Formula; Symmetry; Case; Functional; Remark; Result
F₂ on the bare (101) surface of anatase TiO₂; -; coverage 0.86 per nm², intact; rev-vdW-DF2//r2SCAN+rVV10; "not checked against measurements; at best metastable, as a reacted form is lower in r2SCAN+rVV10"; adsorbate binding energy E_b (more negative = stronger binding) -0.26 eV
m-phase ZrO₂ (P21/c) with a silicon content of 6.25% of all cations; -; clamped to the polar phase's (001) plane at -3% biaxial strain, in its own lowest orientation, one quasi-random Zr30Si2O64 cell; PBEsol; not checked against measurements; total energy relative to the ferroelectric orthorhombic (Pca2_1) film -46.5 meV per formula unit
α-alumina; -; Irᵢ, net spin 0 μB at charge +3 and 1 μB at charge +2, in a metastable form at charge +3; HSE06; "the same atoms are lower as another defect; such barriers missed their lab check, and real ones can be far lower"; "Marcus electron-capture barrier, q = +3 0.53 eV; E_b,p (classical, CC diagram, q = +2 before capture) 0.78 eV; Marcus-theory energy barrier to hole capture, initial charge +2 0.63 eV"
SiClI₂(ads) → SiI₂(ads) + Cl(ads) on Si-terminated PtSi(011) (axes b < a < c); -; -; harmonic transition-state theory on RPBE//rev-vdW-DF2; "a bond is so stretched that an adsorbate may be little more than its pieces; an earlier saddle may be higher; further bonds break past the saddle"; "base-10 logarithm of the forward reaction rate constant in s⁻¹ at 200 °C 11.6; base-10 logarithm of the forward reaction rate constant in s⁻¹ at 300 °C 11.8; base-10 logarithm of the forward reaction rate constant in s⁻¹ at 400 °C 11.9"
*CH₃OH + *Cl → *CH₃O + *HCl on Ru(0001); -; -; harmonic transition-state theory on r2SCAN+rVV10//rev-vdW-DF2; "the same calculation in rev-vdW-DF2 missed its lab check on barriers; only an estimate, as no saddle converged"; "log10 of the site-normalized forward rate constant in s⁻¹ at unit coverages, 200 °C -1.5; log10 of the site-normalized forward rate constant in s⁻¹ at unit coverages, 300 °C 1.1; log10 of the site-normalized forward rate constant in s⁻¹ at unit coverages, 400 °C 3.0; log10 of the reverse rate constant in s⁻¹ at 300 °C, per site at unit coverages 11.7"
rhombohedral BaTiO3; R3m; C on O's site; HSE06; the host's gap is unsure; "ε(2-/+) − E_v 2.85 eV; E_c − ε(2-/+) 1.44 eV"
W_2 on F-terminated TiN(111), F filling every site of the next N layer; -; lowest flat-lying form; r2SCAN+rVV10; "an idealized termination; the flat form isn't level"; "minimum W–W distance within the cluster 2.11 angstrom; shortest distance to a surface F atom 2.34 angstrom; Σq_Bader over the cluster atoms 0.34 e; Hirshfeld net spin population N↑ − N↓ of the cluster 0.4 Bohr magnetons; adhesion energy from a single-point free-cluster reference at the supported geometry (positive if bound) 0.51 eV"
isolated system of one neutral potassium atom and one neutral thallium atom; -; lowest electronic state found, the interaction energy over the bare nuclei's repulsion; scalar-relativistic r2SCAN; "not checked against measurements; lacks spin-orbit coupling, which matters here"; "screening function φ(1 Å) 0.00806; screening function φ(1.1 Å) 0.00594; screening function φ(1.2 Å) 0.00441; screening function φ(1.3 Å) 0.00330; screening function φ(1.4 Å) 0.00247; screening function φ(1.5 Å) 0.00185"